## Si₃N₄(0001) (β phase, OH: 6.0 nm⁻², NH: 6.0 nm⁻²), Si atom (bonded to 3 Cl and Si, and to O of the surface) of intact adsorbed Si2Cl6, areal coverage of 0.67 per square nanometer
PBEsol ΔSCF on r²SCAN+rVV10 geometries results
remark: not checked against measurements; the surface is metastable, as it has a lower form; partly dissociated, with a bond stretched by over 18%; a bond of the surface opens
core-level Si 2p3/2 binding-energy shift (relative to Si bonded to 3 Cl and Si in gaseous Si2Cl6): -1.01 eV

## Ir(111), with a quarter layer of O in fcc hollows (2×2), Si atom (bonded to C and 3 Cl) of intact adsorbed SiMeCl3, coverage 0.98 per nm²
r²SCAN ΔSCF on r²SCAN+rVV10 geometries results
remark: not checked against measurements; at best metastable, as a reacted form is lower
core-level Si 2p3/2 binding-energy shift (relative to Si bonded to C and 3 Cl in gaseous SiMeCl3, after adding the adsorbate-free surface's work function): -0.91 eV
initial-state part of the Si 2p3/2 shift (relative to Si bonded to C and 3 Cl in gaseous SiMeCl3, after adding the adsorbate-free surface's work function): 0.91 eV
final-state (screening) part of the Si 2p3/2 shift (relative to Si bonded to C and 3 Cl in gaseous SiMeCl3, after adding the adsorbate-free surface's work function): -1.82 eV

## adsorbate-free Ru (0001) facet, Si atom (in C3H9Si; bonded to 3 C, and to 3 Ru of the surface) of the adsorbed product of the step SiMe3(NMe2) → SiMe3* + NMe2*, areal coverage of 0.99 per square nanometer
PBEsol ΔSCF on r²SCAN+rVV10 geometries results
remark: not checked against measurements; the product may have lower forms
core-level Si 2p3/2 binding-energy shift (relative to Si bonded to N and 3 C in gaseous SiMe3(NMe2), after adding the adsorbate-free surface's work function): -0.89 eV

## bare Pd(111), Si atom (in SiH; bonded to H, and to 3 Pd of the surface; one of 2 alike) of reacted Si2H6 (split into 2 × SiH (on Pd) and 4 × H (on Pd)), coverage 0.95 per nm²
PBEsol ΔSCF on r²SCAN+rVV10 geometries results
remark: not checked against measurements; other products may be lower
core-level Si 2p3/2 binding-energy shift (relative to Si bonded to 3 H and Si in gaseous Si2H6, after adding the adsorbate-free surface's work function): -1.54 eV

## amorphous SiO₂ surface at a coverage of 4.1 OH per nm², Si atom (in C2H8NSi; bonded to 2 H and N, and to O of the surface) of the adsorbed product of the step O-SiH2(NEt2)* → O-SiH2(NHEt)* + CH2=CH2 (earlier: SiH2(NEt2)2 binds at O-H and loses NEt2 as HNEt2), areal coverage of 0.69 per square nanometer
HSE06 ΔSCF on r²SCAN+rVV10 geometries results
remark: not checked against measurements; one small patch, and a learned potential made the glass; the surface is metastable, as it has a lower form; the product may have lower forms
core-level Si 2p3/2 binding-energy shift (relative to Si bonded to 2 H and 2 N in gaseous SiH2(NEt2)2): 1.40 eV

## Si(100)-(2×1):H,OH with one of each on every dimer and all OH along the same edge of the row, Si atom (bonded to 2 Cl, and to O of the surface) of intact adsorbed SiCl2, areal coverage of 0.85 per square nanometer
PBEsol ΔSCF on r²SCAN+rVV10 geometries results
remark: not checked against measurements; the surface is metastable, as it has a lower form; at best metastable, as a reacted form is lower
core-level Si 2p3/2 binding-energy shift (relative to Si bonded to 2 Cl in gaseous SiCl2): -3.00 eV

## amorphous Al2O3 with 7.2 OH per nm², Si atom (bonded to 3 O and C) of intact adsorbed (3-aminopropyl)triethoxysilane, coverage 0.45 per nm²
r²SCAN ΔSCF on r²SCAN+rVV10 geometries results
remark: not checked against measurements; one small patch, and a learned potential made the glass; the surface is metastable, as it has a lower form
core-level Si 2p3/2 binding-energy shift (relative to Si bonded to 3 O and C in gaseous APTES): 0.30 eV
initial-state part of the Si 2p3/2 shift (relative to Si bonded to 3 O and C in gaseous APTES): 0.94 eV
final-state (screening) part of the Si 2p3/2 shift (relative to Si bonded to 3 O and C in gaseous APTES): -0.64 eV

## clean Si₀.₅Ge₀.₅(100)-p(2×2) with buckled dimers, Si atom (in SiH3; bonded to 3 H, and to Ge of the surface) of reacted trisilylamine (split into SiH3 (on Ge) and H6NSi2 (on Si)), areal coverage of 0.82 per square nanometer
PBEsol ΔSCF on r²SCAN+rVV10 geometries results
remark: not checked against measurements; one random arrangement of the alloy; other products may be lower
core-level Si 2p3/2 binding-energy shift (relative to Si bonded to 3 H and N in gaseous SiH3(NSi2H6)): -2.07 eV

## pristine β-Ga₂O₃(010), Si atom (in H5Si2; bonded to 3 H and Si) of reacted Si2H6 (split into H5Si2 (on O) and H (on Ga)), areal coverage of 0.73 per square nanometer
r²SCAN ΔSCF on r²SCAN+rVV10 geometries results
remark: not checked against measurements; the surface is metastable, as it has a lower form; other products may be lower
core-level Si 2p3/2 binding-energy shift (relative to Si bonded to 3 H and Si in gaseous Si2H6): 0.25 eV
initial-state part of the Si 2p3/2 shift (relative to Si bonded to 3 H and Si in gaseous Si2H6): 1.67 eV
final-state (screening) part of the Si 2p3/2 shift (relative to Si bonded to 3 H and Si in gaseous Si2H6): -1.42 eV

## bare Ge(100), with buckled dimers (p(2×2)), Si atom (in SiH3; bonded to 3 H, and to Ge of the surface) of the adsorbed product of the step SiH3(NiPr2) → SiH3* + NiPr2*, coverage 0.78 per nm²
HSE06 ΔSCF on r²SCAN+rVV10 geometries results
remark: not checked against measurements; the product may have lower forms
core-level Si 2p3/2 binding-energy shift (relative to Si bonded to 3 H and N in gaseous SiH3(NiPr2)): -1.73 eV